DFT results

Task: estimate the r²SCAN result for a neutral V vacancy in Nb2VWC3 (R3m) (28-atom cell, from the pure elements).
Answer: formation energy 3.8 eV

Task: estimate the HSE result for SrCa5Ga4P8 (No. 5).
Answer: computed energy gap 1.7 eV

Q: What does HSE give for the point defect La(Sc) (8-fold site) in Sc4AgZnGa2 (No. 166) (1 in every 16 substituted) (remark: doubtful: it includes the strain energy of another functional's geometry)?
A: The substitution energy E_sub is 0.9 eV.

Q: What does HSE give for the point defect H(i)^{0} in K2ThSnSe4 (No. 10) (calculated in a cell of 32 atoms) (remark: doubtful)?
A: The total spin moment per cell is 1 μ_B.

Q: What does r²SCAN give for MoMnF5 (No. 15)?
A: The computed maximum bandgap in the neighbourhood of the Fermi energy is 2.013 eV and the computed energy separation between the highest filled and lowest empty states is 2.013 eV.

Task: estimate the HSE result for BSiPN4 (No. 146).
Answer: computed maximum bandgap in the neighbourhood of the Fermi energy 5.649 eV and computed energy separation between the highest filled and lowest empty states 5.649 eV

Task: estimate the HSE result for the (010) facet of thallium(III) fluoride (No. 62) (thickness t = 3.5 Å).
Answer: ionization potential (IP) 11.0 eV

Q: What does TPSS give for the point defect Zn(Cu)^{0} in Cu2ZnO4 (No. 15) (calculated in a cell of 28 atoms)?
A: The total spin moment per cell is 1 μ_B and the largest single-site spin moment (m_max) is 0.157 μ_B.